Relaxed structures from a DFT study of Na on Cd's site next to a vacancy of Cd in CdTe (F-43m)

They can include metastable forms, forms that only their symmetry keeps from distorting, and reference structures, such as a clean host or a free molecule. Many lattices were held, and may come from another functional. Learned potentials proposed many of the starting structures, and made any amorphous part.

A supercell with the defect (106 Cd, 1 Na and 108 Te atoms, charge -1), relaxed in r2SCAN:
215
Lattice="0 0 19.6721 0 19.6724 0 -19.6724 0 0" pbc="T T T"
Cd -9.873 3.285 0.006
Cd -6.504 6.517 0.003
Cd -0.055 6.544 0.034
Cd -13.122 6.565 0.011
Cd -9.79 9.822 0.004
Cd -16.426 9.853 0.006
Cd -3.261 9.869 0.028
Cd -13.097 13.066 0.017
Cd -6.514 13.149 0.02
Cd -13.161 19.628 0.044
Cd -6.679 19.662 0.011
Cd -16.384 3.135 0.129
Cd -3.327 3.108 0.112
Cd -19.619 13.199 0.054
Te -1.94 18.673 1
Te -18.068 1.502 1.616
Te -11.492 1.635 1.644
Te -1.643 4.839 1.645
Te -14.754 4.922 1.645
Te -8.254 4.972 1.628
Te -18.049 8.183 1.641
Te -11.491 8.232 1.637
Te -4.897 8.188 1.639
Te -14.792 11.49 1.649
Te -8.172 11.491 1.639
Te -1.631 11.515 1.639
Te -4.858 14.788 1.645
Te -14.841 18.029 1.644
Te -5.185 1.712 1.698
Te -11.502 14.745 1.657
Te -18.088 14.886 1.659
Na -18.682 17.996 1.676
Te -8.261 18.006 1.667
Cd -3.414 0.148 3.226
Cd -19.572 3.199 3.24
Cd -16.472 13.21 3.208
Cd -9.874 0.003 3.306
Cd -13.083 3.322 3.283
Cd -3.253 6.53 3.264
Cd -16.399 6.556 3.289
Cd -9.854 6.622 3.292
Cd -19.669 9.872 3.271
Cd -13.142 9.868 3.278
Cd -6.523 9.856 3.276
Cd -9.829 13.126 3.28
Cd -13.184 16.414 3.258
Cd -6.535 16.41 3.263
Cd -16.367 0.128 3.425
Cd -6.706 3.389 3.378
Cd -3.156 13.213 3.379
Te -1.457 14.966 4.706
Te -18.089 18.013 4.786
Te -1.642 1.631 4.882
Te -18.035 4.915 4.924
Te -4.921 4.935 4.935
Te -11.452 4.954 4.94
Te -14.764 8.212 4.922
Te -8.176 8.225 4.923
Te -1.637 8.199 4.902
Te -18.046 11.522 4.903
Te -11.477 11.487 4.918
Te -4.883 11.507 4.894
Te -14.784 14.759 4.913
Te -8.173 14.761 4.912
Te -11.502 18.015 4.927
Te -4.858 18.028 4.884
Te -8.24 1.63 4.968
Te -14.66 1.709 4.992
Cd -0.097 13.241 6.432
Cd -3.262 3.257 6.533
Cd -0.002 6.565 6.546
Cd -16.424 9.875 6.531
Cd -3.264 9.858 6.544
Cd -13.14 13.135 6.537
Cd -3.156 16.294 6.459
Cd -9.829 16.392 6.546
Cd -16.472 16.465 6.462
Cd -19.62 19.618 6.472
Cd -6.514 19.652 6.522
Cd -16.394 3.296 6.579
Cd -9.854 3.291 6.599
Cd -13.125 6.579 6.563
Cd -6.549 6.58 6.572
Cd -9.835 9.854 6.555
Cd -6.525 13.122 6.551
Cd -13.097 19.656 6.606
Te -18.052 1.636 8.175
Te -11.46 1.637 8.243
Te -4.91 1.636 8.19
Te -14.75 4.938 8.218
Te -8.182 4.928 8.214
Te -1.641 4.915 8.187
Te -18.035 8.206 8.189
Te -11.467 8.207 8.201
Te -4.897 8.21 8.201
Te -14.762 11.482 8.19
Te -8.18 11.484 8.189
Te -1.62 11.519 8.153
Te -18.046 14.77 8.151
Te -11.477 14.755 8.186
Te -4.882 14.778 8.165
Te -14.792 18.024 8.182
Te -8.172 18.034 8.182
Te -1.631 18.034 8.157
Cd -19.665 3.277 9.818
Cd -13.114 3.289 9.847
Cd -6.54 3.274 9.837
Cd -3.272 6.548 9.834
Cd -16.407 6.57 9.841
Cd -9.834 6.565 9.843
Cd -13.125 9.847 9.826
Cd -6.549 9.842 9.831
Cd -0.004 9.873 9.799
Cd -16.424 13.142 9.797
Cd -9.835 13.117 9.819
Cd -3.265 13.128 9.814
Cd -19.67 16.401 9.8
Cd -13.142 16.394 9.805
Cd -6.523 16.397 9.817
Cd -3.262 19.644 9.803
Cd -16.426 19.666 9.819
Cd -9.79 19.668 9.85
Te -8.175 14.75 11.447
Te -11.49 18.035 11.44
Te -14.757 1.625 11.456
Te -8.153 1.633 11.505
Te -1.632 1.626 11.461
Te -18.036 4.908 11.487
Te -11.465 4.919 11.49
Te -4.895 4.902 11.496
Te -14.752 8.196 11.476
Te -8.177 8.193 11.479
Te -1.637 8.216 11.456
Te -18.035 11.483 11.466
Te -11.467 11.471 11.465
Te -4.897 11.472 11.463
Te -14.764 14.751 11.46
Te -1.637 14.771 11.473
Te -18.05 18.032 11.489
Te -4.897 18.034 11.485
Cd -16.381 3.246 13.102
Cd -3.278 3.216 13.113
Cd -9.821 3.271 13.119
Cd -13.123 6.551 13.121
Cd -6.545 6.55 13.122
Cd -0.006 6.584 13.088
Cd -16.407 9.831 13.103
Cd -9.834 9.829 13.107
Cd -3.272 9.838 13.124
Cd -13.125 13.11 13.093
Cd -6.549 13.101 13.092
Cd -0.002 13.127 13.108
Cd -16.399 16.384 13.116
Cd -9.853 16.381 13.051
Cd -3.253 16.408 13.142
Cd -0.055 19.639 13.128
Cd -13.122 19.662 13.107
Cd -6.504 19.669 13.156
Te -11.491 1.646 14.739
Te -14.75 11.454 14.734
Te -8.182 11.458 14.744
Te -11.452 14.732 14.718
Te -4.921 14.737 14.738
Te -14.754 18.028 14.75
Te -8.254 18.044 14.7
Te -17.972 1.538 14.759
Te -4.847 1.6 14.842
Te -14.776 4.914 14.758
Te -8.175 4.906 14.766
Te -1.656 4.919 14.753
Te -18.036 8.184 14.764
Te -11.465 8.182 14.753
Te -4.895 8.176 14.77
Te -1.641 11.485 14.757
Te -18.035 14.748 14.757
Te -1.643 18.027 14.834
Cd -19.249 3.614 16.059
Cd -6.706 16.295 16.284
Cd -13.083 16.389 16.35
Cd -13.126 3.276 16.396
Cd -6.54 3.265 16.407
Cd -16.381 6.57 16.426
Cd -9.821 6.553 16.401
Cd -13.114 9.825 16.383
Cd -6.54 9.835 16.398
Cd -19.665 9.853 16.395
Cd -16.394 13.093 16.376
Cd -9.854 13.074 16.381
Cd -3.262 13.139 16.415
Cd -9.873 19.666 16.387
Cd -3.278 6.559 16.457
Cd -19.572 16.431 16.472
Cd -16.384 19.544 16.537
Cd -3.327 19.56 16.564
Te -14.735 1.631 18.041
Te -8.247 1.66 18.012
Te -11.491 4.933 18.026
Te -14.757 8.216 18.047
Te -8.153 8.167 18.039
Te -1.632 8.211 18.046
Te -11.46 11.429 18.035
Te -18.052 11.496 18.036
Te -4.91 11.482 18.036
Te -14.66 14.68 17.963
Te -8.24 14.704 18.043
Te -1.641 14.79 18.041
Te -11.492 18.029 18.037
Te -5.184 17.974 17.961
Te -4.847 4.831 18.072
Te -17.972 4.912 18.135
Te -18.068 18.056 18.169
Te -1.722 0.968 18.704
Cd -16.366 16.247 19.544
Cd -3.413 16.445 19.524
Cd -9.874 16.366 19.67
